Simulation summary

crystal	symmetry	theory	average distance from Lu to its 3 nearest neighbors [Å]
Lu2NSeF	C2/m	r2SCAN meta-GGA	2.244